Relaxed structures from a DFT study of H2 adsorbed on Si-terminated MnP-type RhSi(011) (axes b < a < c) precovered with 8.8 Cl per nm²

They can include metastable forms and reference structures, such as a clean host or a free molecule. Learned potentials proposed many of the starting structures, and made any amorphous part.

A slab (Cl14H2Rh48Si48), relaxed in rev-vdW-DF2 with the first 48 atoms held:
112
Lattice="13.2151 0 0 -5.5688 11.9845 0 0 0 25" pbc="T T F"
Si 12.645 1.027 6
Si 5.431 1.414 6
Si 7.949 4.023 6
Si 0.735 4.41 6
Si 3.253 7.019 6
Si 9.255 7.406 6
Si -1.443 10.016 6
Si 4.559 10.403 6
Rh 10.353 0.718 6.726
Rh 1.421 2.201 6.726
Rh 5.657 3.714 6.726
Rh 9.94 5.197 6.726
Rh 0.961 6.71 6.726
Rh 5.244 8.194 6.726
Rh -3.735 9.707 6.726
Rh 0.548 11.19 6.726
Rh 3.475 0.243 6.992
Rh 7.711 1.756 6.992
Rh -1.221 3.239 6.992
Rh 3.015 4.752 6.992
Rh 7.298 6.235 6.992
Rh -1.681 7.748 6.992
Rh 2.602 9.231 6.992
Rh 6.838 10.744 6.992
Si 3.701 2.543 7.718
Si 9.702 2.93 7.718
Si -0.995 5.539 7.718
Si 5.006 5.926 7.718
Si 7.524 8.535 7.718
Si 0.31 8.922 7.718
Si 2.828 11.531 7.718
Si -4.386 11.918 7.718
Si 0.161 2.173 8.795
Si 6.162 2.559 8.795
Si 8.68 5.169 8.795
Si 1.466 5.556 8.795
Si 3.984 8.165 8.795
Si -3.23 8.552 8.795
Si -0.712 11.161 8.795
Si 5.289 11.548 8.795
Rh 6.848 0.35 9.521
Rh 11.084 1.863 9.521
Rh 2.152 3.346 9.521
Rh 6.388 4.859 9.521
Rh -2.544 6.343 9.521
Rh 1.692 7.856 9.521
Rh 5.975 9.339 9.521
Rh -3.004 10.852 9.521
Rh 3.747 5.932 9.706
Rh 3.374 10.405 9.739
Rh 4.235 1.403 9.791
Rh 8.447 2.935 9.786
Rh -0.463 4.401 9.787
Rh 8.059 7.402 9.8
Rh -0.948 8.923 9.806
Rh 7.572 11.923 9.784
Si 9.099 0.723 10.505
Si 1.954 1.075 10.516
Si 4.416 3.731 10.456
Si 10.477 4.068 10.517
Si 5.763 7.056 10.504
Si 8.224 9.717 10.518
Si 1.092 10.054 10.482
Si -0.271 6.712 10.559
Si 5.644 0.385 11.6
Si 11.62 0.801 11.593
Si 0.954 3.425 11.62
Si 6.941 3.789 11.59
Si 9.495 6.414 11.612
Si 4.743 9.364 11.644
Si -2.454 9.797 11.611
Si 2.251 6.79 11.672
Rh 2.998 4.553 12.143
Rh 2.427 9.13 12.193
Rh 3.333 0.113 12.325
Rh 7.617 1.568 12.29
Rh -1.365 3.084 12.304
Rh 7.178 6.07 12.298
Rh 6.744 10.566 12.284
Rh 4.531 7.116 12.446
Rh -1.745 7.589 12.366
Rh 0.668 1.151 12.467
Rh 5.009 2.606 12.463
Rh 9.214 4.143 12.488
Rh 8.822 8.611 12.502
Rh -0.185 10.142 12.49
Rh 4.123 11.601 12.476
Rh 0.301 5.578 12.56
Si 9.8 1.954 13.343
Si 2.744 2.338 13.291
Si 5.077 4.928 13.299
Si 0.567 7.959 13.315
Si 6.551 8.221 13.325
Si -4.283 10.965 13.339
Si -1.962 5.247 13.354
Si 1.916 11.173 13.351
H 1.218 4.924 14.049
Cl 6.357 1.956 14.378
Cl -0.499 2.118 14.388
H 0.471 5.103 14.354
Cl 7.985 5.093 14.386
Cl -2.999 8.007 14.427
Cl 5.494 10.941 14.377
Cl -1.329 11.136 14.402
Cl 4.837 5.099 15.345
Cl 9.675 1.957 15.402
Cl 2.661 2.426 15.355
Cl -1.96 5.141 15.429
Cl 0.782 7.821 15.371
Cl 6.543 8.124 15.388
Cl -4.395 10.994 15.4
Cl 1.982 11.095 15.41

A slab (Cl14H2Rh48Si48), relaxed in rev-vdW-DF2 with the first 48 atoms held:
112
Lattice="13.2151 0 0 -5.5688 11.9845 0 0 0 25" pbc="T T F"
Si 12.645 1.027 6
Si 5.431 1.414 6
Si 7.949 4.023 6
Si 0.735 4.41 6
Si 3.253 7.019 6
Si 9.255 7.406 6
Si -1.443 10.016 6
Si 4.559 10.403 6
Rh 10.353 0.718 6.726
Rh 1.421 2.201 6.726
Rh 5.657 3.714 6.726
Rh 9.94 5.197 6.726
Rh 0.961 6.71 6.726
Rh 5.244 8.194 6.726
Rh -3.735 9.707 6.726
Rh 0.548 11.19 6.726
Rh 3.475 0.243 6.992
Rh 7.711 1.756 6.992
Rh -1.221 3.239 6.992
Rh 3.015 4.752 6.992
Rh 7.298 6.235 6.992
Rh -1.681 7.748 6.992
Rh 2.602 9.231 6.992
Rh 6.838 10.744 6.992
Si 3.701 2.543 7.718
Si 9.702 2.93 7.718
Si -0.995 5.539 7.718
Si 5.006 5.926 7.718
Si 7.524 8.535 7.718
Si 0.31 8.922 7.718
Si 2.828 11.531 7.718
Si -4.386 11.918 7.718
Si 0.161 2.173 8.795
Si 6.162 2.559 8.795
Si 8.68 5.169 8.795
Si 1.466 5.556 8.795
Si 3.984 8.165 8.795
Si -3.23 8.552 8.795
Si -0.712 11.161 8.795
Si 5.289 11.548 8.795
Rh 6.848 0.35 9.521
Rh 11.084 1.863 9.521
Rh 2.152 3.346 9.521
Rh 6.388 4.859 9.521
Rh -2.544 6.343 9.521
Rh 1.692 7.856 9.521
Rh 5.975 9.339 9.521
Rh -3.004 10.852 9.521
Rh -0.45 4.414 9.734
Rh 3.377 10.404 9.741
Rh 4.233 1.402 9.798
Rh 8.449 2.932 9.794
Rh 3.743 5.915 9.756
Rh 8.061 7.398 9.792
Rh -0.943 8.928 9.798
Rh 7.575 11.919 9.778
Si 9.116 0.721 10.51
Si 4.408 3.718 10.502
Si 10.486 4.074 10.472
Si -0.271 6.718 10.505
Si 5.776 7.049 10.51
Si 8.231 9.713 10.516
Si 1.101 10.057 10.479
Si 1.944 1.063 10.56
Si 5.671 0.394 11.606
Si 11.667 0.819 11.622
Si 0.923 3.348 11.608
Si 6.955 3.784 11.596
Si 9.5 6.39 11.606
Si 2.272 6.822 11.649
Si 4.76 9.365 11.643
Si -2.444 9.779 11.604
Rh -1.4 3.125 12.177
Rh 2.946 4.571 12.249
Rh 2.442 9.13 12.198
Rh 3.362 0.08 12.332
Rh 7.653 1.572 12.32
Rh 7.185 6.069 12.308
Rh -1.736 7.564 12.315
Rh 6.77 10.561 12.281
Rh 0.311 5.555 12.439
Rh 5.016 2.596 12.486
Rh 9.224 4.148 12.475
Rh 4.55 7.126 12.457
Rh 8.834 8.585 12.493
Rh -0.166 10.134 12.476
Rh 4.15 11.578 12.462
Rh 0.711 1.145 12.596
Si 9.922 1.969 13.299
Si 5.135 4.928 13.292
Si -1.883 5.186 13.346
Si 0.546 7.946 13.291
Si 6.571 8.217 13.332
Si 1.941 11.187 13.344
Si 2.789 2.235 13.364
Si -4.25 10.9 13.355
H -0.264 1.704 14.093
Cl 1.667 4.868 14.342
H 0.199 1.085 14.39
Cl 6.42 1.971 14.4
Cl 8.069 5.099 14.388
Cl -2.97 7.923 14.395
Cl 5.531 10.931 14.375
Cl -1.295 11.086 14.399
Cl 4.947 5.029 15.346
Cl 0.68 7.89 15.349
Cl 10.031 1.932 15.364
Cl 2.85 2.119 15.432
Cl -1.782 5.104 15.406
Cl 6.544 8.105 15.394
Cl -4.348 10.833 15.428
Cl 2.032 11.113 15.403

A slab (Cl14H2Rh48Si48), relaxed in rev-vdW-DF2 with the first 48 atoms held:
112
Lattice="13.2151 0 0 -5.5688 11.9845 0 0 0 25" pbc="T T F"
Si 12.645 1.027 6
Si 5.431 1.414 6
Si 7.949 4.023 6
Si 0.735 4.41 6
Si 3.253 7.019 6
Si 9.255 7.406 6
Si -1.443 10.016 6
Si 4.559 10.403 6
Rh 10.353 0.718 6.726
Rh 1.421 2.201 6.726
Rh 5.657 3.714 6.726
Rh 9.94 5.197 6.726
Rh 0.961 6.71 6.726
Rh 5.244 8.194 6.726
Rh -3.735 9.707 6.726
Rh 0.548 11.19 6.726
Rh 3.475 0.243 6.992
Rh 7.711 1.756 6.992
Rh -1.221 3.239 6.992
Rh 3.015 4.752 6.992
Rh 7.298 6.235 6.992
Rh -1.681 7.748 6.992
Rh 2.602 9.231 6.992
Rh 6.838 10.744 6.992
Si 3.701 2.543 7.718
Si 9.702 2.93 7.718
Si -0.995 5.539 7.718
Si 5.006 5.926 7.718
Si 7.524 8.535 7.718
Si 0.31 8.922 7.718
Si 2.828 11.531 7.718
Si -4.386 11.918 7.718
Si 0.161 2.173 8.795
Si 6.162 2.559 8.795
Si 8.68 5.169 8.795
Si 1.466 5.556 8.795
Si 3.984 8.165 8.795
Si -3.23 8.552 8.795
Si -0.712 11.161 8.795
Si 5.289 11.548 8.795
Rh 6.848 0.35 9.521
Rh 11.084 1.863 9.521
Rh 2.152 3.346 9.521
Rh 6.388 4.859 9.521
Rh -2.544 6.343 9.521
Rh 1.692 7.856 9.521
Rh 5.975 9.339 9.521
Rh -3.004 10.852 9.521
Rh 4.248 1.417 9.734
Rh -0.95 8.93 9.712
Rh 8.447 2.935 9.785
Rh -0.458 4.4 9.791
Rh 3.752 5.931 9.788
Rh 8.047 7.382 9.755
Rh 3.362 10.398 9.798
Rh 7.571 11.924 9.803
Si 9.098 0.729 10.522
Si 1.964 1.07 10.482
Si 4.403 3.717 10.509
Si 10.48 4.077 10.513
Si -0.284 6.728 10.465
Si 5.78 7.067 10.507
Si 8.235 9.71 10.513
Si 1.071 10.05 10.509
Si 5.626 0.381 11.644
Si 11.637 0.821 11.614
Si 0.953 3.383 11.604
Si 6.93 3.791 11.593
Si 9.494 6.437 11.646
Si 2.251 6.79 11.596
Si 4.797 9.419 11.609
Si -2.424 9.796 11.697
Rh 3.312 0.15 12.183
Rh -1.689 7.567 12.163
Rh 7.619 1.578 12.29
Rh -1.354 3.114 12.325
Rh 2.925 4.567 12.294
Rh 7.176 6.097 12.267
Rh 2.491 9.068 12.308
Rh 8.814 8.61 12.439
Rh 6.769 10.589 12.35
Rh 0.699 1.15 12.498
Rh 5.002 2.621 12.486
Rh 9.189 4.137 12.454
Rh 0.316 5.608 12.469
Rh 4.531 7.142 12.489
Rh -0.148 10.122 12.456
Rh 4.13 11.617 12.508
Si 9.81 1.982 13.345
Si 5.113 4.957 13.343
Si -1.958 5.351 13.294
Si 0.391 7.929 13.311
Si 6.59 8.252 13.303
Si -4.12 10.924 13.287
Si 1.863 11.223 13.336
Si 2.793 2.182 13.358
Cl 6.372 1.954 14.385
Cl -0.455 2.143 14.402
Cl 1.669 4.948 14.381
Cl 8.031 5.121 14.359
Cl 3.331 8.102 14.394
Cl 5.531 10.981 14.421
Cl -3.819 10.673 15.316
Cl 9.7 2.009 15.406
Cl 2.854 2.085 15.417
Cl 5 4.973 15.404
Cl -2.039 5.426 15.353
Cl 0.176 8.079 15.357
Cl 6.777 8.144 15.358
Cl 1.856 11.122 15.4
H -3.49 7.751 17.022
H -3.458 7.898 17.758

A slab (Cl14H2Rh48Si48), relaxed in rev-vdW-DF2 with the first 48 atoms held:
112
Lattice="13.2151 0 0 -5.5688 11.9845 0 0 0 25" pbc="T T F"
Si 12.645 1.027 6
Si 5.431 1.414 6
Si 7.949 4.023 6
Si 0.735 4.41 6
Si 3.253 7.019 6
Si 9.255 7.406 6
Si -1.443 10.016 6
Si 4.559 10.403 6
Rh 10.353 0.718 6.726
Rh 1.421 2.201 6.726
Rh 5.657 3.714 6.726
Rh 9.94 5.197 6.726
Rh 0.961 6.71 6.726
Rh 5.244 8.194 6.726
Rh -3.735 9.707 6.726
Rh 0.548 11.19 6.726
Rh 3.475 0.243 6.992
Rh 7.711 1.756 6.992
Rh -1.221 3.239 6.992
Rh 3.015 4.752 6.992
Rh 7.298 6.235 6.992
Rh -1.681 7.748 6.992
Rh 2.602 9.231 6.992
Rh 6.838 10.744 6.992
Si 3.701 2.543 7.718
Si 9.702 2.93 7.718
Si -0.995 5.539 7.718
Si 5.006 5.926 7.718
Si 7.524 8.535 7.718
Si 0.31 8.922 7.718
Si 2.828 11.531 7.718
Si -4.386 11.918 7.718
Si 0.161 2.173 8.795
Si 6.162 2.559 8.795
Si 8.68 5.169 8.795
Si 1.466 5.556 8.795
Si 3.984 8.165 8.795
Si -3.23 8.552 8.795
Si -0.712 11.161 8.795
Si 5.289 11.548 8.795
Rh 6.848 0.35 9.521
Rh 11.084 1.863 9.521
Rh 2.152 3.346 9.521
Rh 6.388 4.859 9.521
Rh -2.544 6.343 9.521
Rh 1.692 7.856 9.521
Rh 5.975 9.339 9.521
Rh -3.004 10.852 9.521
Rh 4.248 1.417 9.734
Rh -0.95 8.93 9.712
Rh 8.447 2.935 9.785
Rh -0.458 4.4 9.791
Rh 3.752 5.931 9.789
Rh 8.047 7.382 9.755
Rh 3.362 10.398 9.798
Rh 7.571 11.924 9.803
Si 9.099 0.729 10.523
Si 1.964 1.07 10.483
Si 4.403 3.717 10.509
Si 10.48 4.076 10.514
Si -0.284 6.728 10.465
Si 5.78 7.068 10.507
Si 8.235 9.71 10.514
Si 1.072 10.051 10.508
Si 5.626 0.381 11.644
Si 11.638 0.822 11.615
Si 0.953 3.384 11.604
Si 6.931 3.79 11.592
Si 9.494 6.437 11.646
Si 2.251 6.79 11.596
Si 4.798 9.419 11.609
Si -2.424 9.796 11.697
Rh 3.312 0.15 12.183
Rh -1.689 7.568 12.162
Rh 7.62 1.578 12.29
Rh -1.354 3.115 12.327
Rh 2.925 4.567 12.294
Rh 7.176 6.097 12.266
Rh 2.492 9.069 12.307
Rh 8.814 8.61 12.439
Rh 6.77 10.59 12.351
Rh 0.699 1.15 12.499
Rh 5.002 2.621 12.486
Rh 9.189 4.137 12.454
Rh 0.316 5.609 12.47
Rh 4.531 7.143 12.489
Rh -0.148 10.122 12.455
Rh 4.13 11.617 12.508
Si 9.811 1.982 13.346
Si 5.114 4.957 13.343
Si -1.959 5.353 13.296
Si 0.392 7.93 13.309
Si 6.59 8.251 13.304
Si -4.12 10.923 13.288
Si 1.864 11.223 13.337
Si 2.793 2.183 13.359
Cl 6.371 1.952 14.385
Cl -0.454 2.143 14.404
Cl 1.668 4.948 14.383
Cl 8.028 5.118 14.358
Cl 3.331 8.104 14.393
Cl 5.531 10.981 14.422
Cl -3.817 10.67 15.317
Cl 9.7 2.009 15.406
Cl 2.855 2.087 15.418
Cl 4.998 4.973 15.403
Cl -2.046 5.437 15.355
Cl 0.178 8.083 15.356
Cl 6.776 8.142 15.359
Cl 1.859 11.121 15.4
H 2.549 6.533 17.189
H 2.784 6.708 17.881

A slab (Cl14H2Rh48Si48), relaxed in rev-vdW-DF2 with the first 48 atoms held:
112
Lattice="13.2151 0 0 -5.5688 11.9845 0 0 0 22.5" pbc="T T F"
Si 12.645 1.027 6
Si 5.431 1.414 6
Si 7.949 4.023 6
Si 0.735 4.41 6
Si 3.253 7.019 6
Si 9.255 7.406 6
Si -1.443 10.016 6
Si 4.559 10.403 6
Rh 10.353 0.718 6.726
Rh 1.421 2.201 6.726
Rh 5.657 3.714 6.726
Rh 9.94 5.197 6.726
Rh 0.961 6.71 6.726
Rh 5.244 8.194 6.726
Rh -3.735 9.707 6.726
Rh 0.548 11.19 6.726
Rh 3.475 0.243 6.992
Rh 7.711 1.756 6.992
Rh -1.221 3.239 6.992
Rh 3.015 4.752 6.992
Rh 7.298 6.235 6.992
Rh -1.681 7.748 6.992
Rh 2.602 9.231 6.992
Rh 6.838 10.744 6.992
Si 3.701 2.543 7.718
Si 9.702 2.93 7.718
Si -0.995 5.539 7.718
Si 5.006 5.926 7.718
Si 7.524 8.535 7.718
Si 0.31 8.922 7.718
Si 2.828 11.531 7.718
Si -4.386 11.918 7.718
Si 0.161 2.173 8.795
Si 6.162 2.559 8.795
Si 8.68 5.169 8.795
Si 1.466 5.556 8.795
Si 3.984 8.165 8.795
Si -3.23 8.552 8.795
Si -0.712 11.161 8.795
Si 5.289 11.548 8.795
Rh 6.848 0.35 9.521
Rh 11.084 1.863 9.521
Rh 2.152 3.346 9.521
Rh 6.388 4.859 9.521
Rh -2.544 6.343 9.521
Rh 1.692 7.856 9.521
Rh 5.975 9.339 9.521
Rh -3.004 10.852 9.521
Rh 4.248 1.416 9.735
Rh -0.949 8.933 9.715
Rh 8.448 2.936 9.786
Rh -0.458 4.402 9.794
Rh 3.752 5.93 9.79
Rh 8.048 7.382 9.755
Rh 3.361 10.399 9.798
Rh 7.572 11.925 9.802
Si 9.098 0.73 10.519
Si 1.966 1.071 10.482
Si 4.403 3.715 10.513
Si 10.48 4.076 10.513
Si -0.285 6.73 10.467
Si 5.782 7.066 10.505
Si 8.238 9.709 10.51
Si 1.069 10.05 10.513
Si 5.62 0.38 11.644
Si 11.637 0.823 11.613
Si 0.951 3.386 11.605
Si 6.929 3.786 11.594
Si 9.494 6.436 11.647
Si 2.25 6.787 11.596
Si 4.794 9.413 11.607
Si -2.423 9.797 11.706
Rh 3.306 0.147 12.188
Rh -1.69 7.569 12.165
Rh 7.62 1.574 12.286
Rh -1.354 3.117 12.329
Rh 2.923 4.567 12.296
Rh 7.176 6.093 12.263
Rh 2.494 9.066 12.305
Rh 6.768 10.588 12.337
Rh 8.813 8.607 12.436
Rh 0.694 1.152 12.491
Rh 5 2.617 12.49
Rh 9.187 4.136 12.451
Rh 0.314 5.609 12.47
Rh 4.53 7.136 12.485
Rh -0.143 10.126 12.468
Rh 4.134 11.615 12.497
Si 9.811 1.982 13.342
Si 5.113 4.953 13.346
Si -1.961 5.352 13.295
Si 0.394 7.929 13.313
Si 6.59 8.247 13.3
Si -4.14 10.926 13.286
Si 1.878 11.221 13.342
Si 2.787 2.184 13.358
Cl 6.367 1.915 14.385
Cl -0.453 2.148 14.401
Cl 1.669 4.959 14.382
Cl 8.023 5.111 14.356
Cl 3.34 8.097 14.389
Cl 5.544 10.986 14.41
Cl -3.975 10.696 15.331
Cl 9.706 2.013 15.402
Cl 2.828 2.104 15.418
Cl 4.999 4.96 15.407
Cl -2.05 5.444 15.353
Cl 0.202 8.08 15.362
Cl 6.758 8.132 15.355
Cl 1.998 11.116 15.403
H -1.341 11.472 15.768
H -0.679 11.148 15.91

A slab (Cl14H2Rh48Si48), relaxed in rev-vdW-DF2 with the first 48 atoms held:
112
Lattice="13.2151 0 0 -5.5688 11.9845 0 0 0 22.5" pbc="T T F"
Si 12.645 1.027 6
Si 5.431 1.414 6
Si 7.949 4.023 6
Si 0.735 4.41 6
Si 3.253 7.019 6
Si 9.255 7.406 6
Si -1.443 10.016 6
Si 4.559 10.403 6
Rh 10.353 0.718 6.726
Rh 1.421 2.201 6.726
Rh 5.657 3.714 6.726
Rh 9.94 5.197 6.726
Rh 0.961 6.71 6.726
Rh 5.244 8.194 6.726
Rh -3.735 9.707 6.726
Rh 0.548 11.19 6.726
Rh 3.475 0.243 6.992
Rh 7.711 1.756 6.992
Rh -1.221 3.239 6.992
Rh 3.015 4.752 6.992
Rh 7.298 6.235 6.992
Rh -1.681 7.748 6.992
Rh 2.602 9.231 6.992
Rh 6.838 10.744 6.992
Si 3.701 2.543 7.718
Si 9.702 2.93 7.718
Si -0.995 5.539 7.718
Si 5.006 5.926 7.718
Si 7.524 8.535 7.718
Si 0.31 8.922 7.718
Si 2.828 11.531 7.718
Si -4.386 11.918 7.718
Si 0.161 2.173 8.795
Si 6.162 2.559 8.795
Si 8.68 5.169 8.795
Si 1.466 5.556 8.795
Si 3.984 8.165 8.795
Si -3.23 8.552 8.795
Si -0.712 11.161 8.795
Si 5.289 11.548 8.795
Rh 6.848 0.35 9.521
Rh 11.084 1.863 9.521
Rh 2.152 3.346 9.521
Rh 6.388 4.859 9.521
Rh -2.544 6.343 9.521
Rh 1.692 7.856 9.521
Rh 5.975 9.339 9.521
Rh -3.004 10.852 9.521
Rh -0.456 4.399 9.715
Rh 3.754 5.95 9.735
Rh 4.235 1.405 9.804
Rh 8.444 2.938 9.79
Rh 8.058 7.401 9.789
Rh -0.942 8.929 9.799
Rh 3.364 10.397 9.787
Rh 7.563 11.907 9.759
Si 9.112 0.736 10.512
Si 1.945 1.073 10.52
Si 4.401 3.733 10.476
Si 10.485 4.074 10.465
Si -0.293 6.704 10.508
Si 5.776 7.059 10.507
Si 8.231 9.72 10.51
Si 1.089 10.055 10.52
Si 5.665 0.405 11.611
Si 6.925 3.788 11.601
Si 9.468 6.399 11.594
Si 2.232 6.755 11.646
Si 4.779 9.38 11.596
Si -2.438 9.812 11.608
Si 11.667 0.834 11.651
Si 0.946 3.421 11.707
Rh -1.388 3.147 12.171
Rh 2.996 4.557 12.181
Rh 3.365 0.11 12.347
Rh 7.649 1.579 12.311
Rh 7.168 6.076 12.291
Rh -1.781 7.576 12.307
Rh 2.48 9.07 12.288
Rh 6.767 10.578 12.28
Rh 0.711 1.135 12.454
Rh 5.01 2.611 12.482
Rh 9.206 4.148 12.458
Rh 0.282 5.622 12.454
Rh 4.523 7.133 12.478
Rh 8.828 8.611 12.485
Rh -0.163 10.133 12.503
Rh 4.138 11.572 12.453
Si 9.915 1.979 13.298
Si 2.706 2.355 13.294
Si -1.934 5.191 13.31
Si 0.437 7.913 13.333
Si 6.599 8.225 13.336
Si -4.243 10.944 13.309
Si 1.921 11.226 13.34
Si 5.061 4.948 13.352
Cl 6.389 1.987 14.388
Cl 8.046 5.102 14.375
Cl -3.011 7.93 14.392
Cl 3.356 8.111 14.382
Cl 5.529 10.986 14.37
Cl -1.316 11.142 14.416
Cl 2.518 2.491 15.343
Cl 9.858 1.954 15.357
Cl 4.966 4.976 15.411
Cl -1.727 5.058 15.361
Cl 0.357 7.848 15.396
Cl 6.647 8.141 15.397
Cl -4.391 11.021 15.369
Cl 1.982 11.132 15.401
H -0.396 1.454 15.649
H -0.407 2.203 15.59

A slab (Cl14Rh48Si48), relaxed in rev-vdW-DF2 with the first 48 atoms held:
110
Lattice="13.2151 0 0 -5.5688 11.9845 0 0 0 25" pbc="T T F"
Si 12.645 1.027 6
Si 5.431 1.414 6
Si 7.949 4.023 6
Si 0.735 4.41 6
Si 3.253 7.019 6
Si 9.255 7.406 6
Si -1.443 10.016 6
Si 4.559 10.403 6
Rh 10.353 0.718 6.726
Rh 1.421 2.201 6.726
Rh 5.657 3.714 6.726
Rh 9.94 5.197 6.726
Rh 0.961 6.71 6.726
Rh 5.244 8.194 6.726
Rh -3.735 9.707 6.726
Rh 0.548 11.19 6.726
Rh 3.475 0.243 6.992
Rh 7.711 1.756 6.992
Rh -1.221 3.239 6.992
Rh 3.015 4.752 6.992
Rh 7.298 6.235 6.992
Rh -1.681 7.748 6.992
Rh 2.602 9.231 6.992
Rh 6.838 10.744 6.992
Si 3.701 2.543 7.718
Si 9.702 2.93 7.718
Si -0.995 5.539 7.718
Si 5.006 5.926 7.718
Si 7.524 8.535 7.718
Si 0.31 8.922 7.718
Si 2.828 11.531 7.718
Si -4.386 11.918 7.718
Si 0.161 2.173 8.795
Si 6.162 2.559 8.795
Si 8.68 5.169 8.795
Si 1.466 5.556 8.795
Si 3.984 8.165 8.795
Si -3.23 8.552 8.795
Si -0.712 11.161 8.795
Si 5.289 11.548 8.795
Rh 6.848 0.35 9.521
Rh 11.084 1.863 9.521
Rh 2.152 3.346 9.521
Rh 6.388 4.859 9.521
Rh -2.544 6.343 9.521
Rh 1.692 7.856 9.521
Rh 5.975 9.339 9.521
Rh -3.004 10.852 9.521
Rh 3.746 5.934 9.712
Rh 3.376 10.405 9.734
Rh 4.238 1.404 9.792
Rh 8.448 2.936 9.79
Rh -0.471 4.386 9.755
Rh 8.059 7.402 9.799
Rh -0.948 8.928 9.803
Rh 7.575 11.924 9.785
Si 9.099 0.721 10.509
Si 1.962 1.08 10.514
Si 4.412 3.732 10.465
Si 10.477 4.072 10.507
Si -0.283 6.714 10.512
Si 5.768 7.054 10.509
Si 8.225 9.718 10.523
Si 1.091 10.059 10.482
Si 5.649 0.387 11.605
Si 11.626 0.794 11.591
Si 0.976 3.44 11.647
Si 6.946 3.795 11.598
Si 9.495 6.423 11.609
Si 4.754 9.369 11.644
Si -2.45 9.81 11.616
Si 2.273 6.8 11.696
Rh 3.008 4.571 12.162
Rh 2.44 9.138 12.181
Rh 3.343 0.119 12.329
Rh 7.622 1.572 12.294
Rh -1.343 3.101 12.265
Rh 7.189 6.072 12.31
Rh 6.747 10.566 12.291
Rh 0.297 5.613 12.435
Rh -1.748 7.593 12.352
Rh 0.669 1.141 12.453
Rh 5.011 2.611 12.468
Rh 9.228 4.147 12.489
Rh 4.548 7.125 12.456
Rh 8.828 8.62 12.508
Rh -0.174 10.137 12.499
Rh 4.13 11.608 12.485
Si 9.81 1.961 13.342
Si 2.737 2.357 13.295
Si 5.088 4.933 13.31
Si -1.926 5.256 13.301
Si 0.578 7.927 13.286
Si 6.56 8.227 13.336
Si -4.277 10.971 13.344
Si 1.92 11.17 13.357
Cl 6.366 1.956 14.381
Cl -0.492 2.12 14.356
Cl 8.036 5.111 14.396
Cl -2.988 7.983 14.422
Cl 5.499 10.944 14.385
Cl -1.326 11.131 14.405
Cl 0.896 7.668 15.312
Cl 9.695 1.98 15.402
Cl 2.647 2.443 15.353
Cl -1.725 5.148 15.354
Cl 4.886 5.077 15.358
Cl 6.552 8.128 15.399
Cl -4.387 10.997 15.404
Cl 1.98 11.076 15.415
